First-principles data

Compound, Space group, System, Method, Remark, Result
hexagonal silicon carbide, "P6₃mc, no. 186", "O interstitial at a threading edge dislocation, 4H polytype, b = 1/3⟨11-20⟩, line direction [0001], slip plane (11̄00), lowest-energy core found, defect spacing 10.1 Å along the line", DFT-r2SCAN, "this method missed its lab check in Si; the clean core has a lower form, which was corrected for; may not be converged with the cell's size; a better reconstructed core would probably bind less", "binding energy to the dislocation (positive = attractive) for a mid-gap Fermi level, charge state +1 at the core and 0 in the bulk 6.57 eV; defect–dislocation binding energy for q = 0, positive for attraction 6.59 eV"
cubic silicon, "Fd3̄m, no. 227", "interstitial W at the perfect screw dislocation, Burgers vector 1/2⟨110⟩, line along ⟨110⟩, core structure: glide set, reconstructed with a double period, one defect per 15.4 Å of line", HSE06 on r2SCAN geometries, the same calculation in r2SCAN missed its lab check, "defect–dislocation binding energy for q = 0, positive for attraction 1.01 eV"